According to MS0, a neutral Be vacancy in BeGaAlSe4 in I-4 (56-atom cell, from the pure elements) (remark: doubtful: it includes the strain energy of another functional's geometry) has a ΔEf of 3.19 eV.

According to SevenNet-0 (machine-learned potential), a neutral Si interstitial in TiSi3O8 in C2 (24-atom cell, from the pure elements) has a ΔEf of 3.38 eV.

At the PBEsol level, a (110) slab of monoclinic zirconium oxide (3.6 Å thick) shows a CBM depth below vacuum of 2.71 eV. In the lab, ZrO2 (phase not stated) shows an electron affinity of 2.4 eV.

At the HSE06 level, Hf substituting for Bi in a sheet of NiBi2F8 (1 in 6) (remark: not the ground state) shows an IP of 5.14 eV.

According to r2SCAN+rVV10, a neutral aluminum vacancy (V(Al)) (site 1 of 2) in LaFeAl2O6 in R3, #146 (simulation box of 40 atoms) (remark: not the ground state) has a total spin moment per cell of 17 Bohr magnetons and a largest atomic spin magnetic moment of 3.744 Bohr magnetons.

According to PBEsol, Cu substituting for Zn in Zn2SiO5 in Cm (1 in 8) (remark: doubtful) has a calculated largest eigenvalue gap in the neighborhood of the Fermi level of 1.799 eV.

At the HSE06 level, a neutral sulfur self-interstitial (S(i)) in FeSeS in P21/c, #14 (vs. pure elements, 24 atoms/cell) shows a ΔEf of 5.27 eV.

According to mBEEF, B8P2As2Bi3Sb in Pm, #6 (remark: doubtful: it includes the strain energy of another functional's geometry) has a ΔHf of 0.37 eV/atom.

According to MACE-MPA-0 (machine-learned potential), K4ZnAsP in R3m, #160 has a ΔHf of -0.43 eV/atom.

At the TASK level, a (101) slab of tetragonal sodium aluminium hydride (13.5 Å thick) shows an IP of 6.14 eV.

According to LDA, Zn substituting for Ge (site 1 of 3) in La2Cu4Ge3As in P4mm (1 in 9) (remark: doubtful: it includes the strain energy of another functional's geometry) has a substitution energy of 0.62 eV.

According to HSE12s, Al4InP2Sb3 in Imm2, #44 (remark: doubtful: it includes the strain energy of another functional's geometry) has an E_mix (ref. In5P2Sb3 and Al5P2Sb3, both Imm2) of 13.14 meV/atom.

According to r2SCAN, a substitutional iodine impurity at the selenium site (I(Se)) in Cu2CdSnS2Se2 in Fmm2, #42 (1 of 8 replaced) has a lattice parameter a of 8.133 Å, a b lattice parameter of 8.108 Å, a unit-cell edge length c of 11.37 Å, an average nearest-neighbor distance at the 4-coordinate dopant site of 2.855 Å and a ΔV_atom/V_atom of 2.700 %.

According to r2SCAN, a (100) slab of SrRuSb2 in P4/nmm, #129 (10.9 Å thick) has a vacuum work function of 3.97 eV.

At the PBEsol level, Sr3Zn3Cd2InGa6 in C2, #5 (remark: doubtful) shows an E_mix (ref. SrZnInGa2 and SrZnCdGa2, both Imm2) of -1.059 meV/atom.

According to HSE06, InFeTa2O8 in Cm, #8 has an absorption edge at α = 10 μm⁻¹ of 4.508 eV, a reflectance at 589 nm of 11.14 %, an index of refraction at 589 nm of 2.002, an imaginary refractive index (589 nm) of 0.000, an index of refraction at 193 nm of 2.203 and an imaginary refractive index (193 nm) of 0.391.

At the PBEsol level, a neutral indium self-interstitial (In(i)) in ordered In0.75Ga0.25P in I-42m, #121 (vs. pure elements, 32 atoms/cell) shows a ΔEf of 3.30 eV.

According to r2SCAN, a substitutional calcium impurity at the lanthanum site (Ca(La)) (site 1 of 3) in La5Ru2Ga in Fmmm, #69 (1 of 20 replaced) has a DOS within ~0.4 eV of EF of 0.826 states/eV per atom.

According to PBEsol, a neutral cadmium vacancy (V(Cd)) (site 2 of 3) in ordered CdSe0.6Te0.4 in I-4m2, #119 (simulation box of 30 atoms) has an average outward movement of the atoms coordinating the defect site of -0.162 Å and a max. displacement of host atoms of 0.207 Å.

At the LDA level, the (11-20) surface of KCuTe in P-6m2 (6.6 Å film) shows an IP of 4.27 eV.

At the r2SCAN level, Sc substituting for Ta in TaW3 in P4/mmm (1 in 8) shows a DOS within ~0.4 eV of EF of 0.464 states/eV per atom.

According to LDA, a slab cut parallel to the (001) plane of Ti2Nb (t ≈ 13 Å, outermost Ti atoms replaced with Ta) has a DOS within ~0.2 eV of EF of 1.222 states/eV per atom.

According to PBEsol, Cd2Hg2SiGeSe8 in C2, #5 has a V/N of 25.7 Å³/atom.

According to PET-OMat-S (machine-learned potential), a (110) slab of Mg3AuZn2 in P4/mmm, #123 (9.3 Å thick) has an E_surf of 0.67 J m⁻².